Calculations on the point defect N_C (next to 4 Sn) in GeSiCSn (space group Pmm2, No. 25) (1 in every 8 substituted) with GGA-PBEsol yield a density of states within about 0.4 eV of the Fermi level of 0.248 states/eV per atom.
With HSE, we obtain for MgCu8In3 (space group P3m1, No. 156) a density of states within about 0.4 eV of the Fermi level of 0.199 states/eV per atom.
With GGA-PBEsol, we obtain for ordered Hf3.5Ti0.5ZnGeC2 (space group Aem2, No. 39) (large pair separation) a density of states within about 0.4 eV of the Fermi level of 0.449 states/eV per atom and an interaction energy of the pair (negative for attraction) of 0.032 eV.
Calculations on Sc2IrO6 (space group P42/mnm, No. 136) with GGA-PBEsol yield a density of states within about 0.4 eV of the Fermi level of 0.613 states/eV per atom, a shear modulus (Hill average) of 66.34 GPa, a Young's modulus (Hill average) of 178.7 GPa, an elastic constant C11 of 231.0 GPa, an elastic constant C12 of 194.8 GPa and an elastic constant C13 of 144.9 GPa.
With r²SCAN, we obtain for the point defect Ni_Ir (site 3 of 3) in RuIr3 (space group C2/m, No. 12) (1 in every 24 substituted) a density of states within about 0.4 eV of the Fermi level of 0.904 states/eV per atom.
Calculations on Se substituting for P in BaCu4P2 (space group C2/m) (1 in 10) with r²SCAN yield a density of states within about 0.4 eV of the Fermi level of 0.314 states/eV per atom.
With GGA-PBEsol, we obtain for the point defect V_Si^0 (site 2 of 2) in PtPdSi2 (space group P21/m, No. 11) (calculated in a cell of 32 atoms) a density of states within about 0.4 eV of the Fermi level of 0.232 states/eV per atom.
With HSE, we obtain for the point defect Au_i^0 in Au9CuIn2 (space group P4/mmm, No. 123) (calculated in a cell of 24 atoms) a density of states within about 0.4 eV of the Fermi level of 0.254 states/eV per atom.